{"compound": "Al14GaZn", "space_group": "Amm2", "method": "DFT-r2SCAN", "ΔE_f [eV/atom]": 0.0}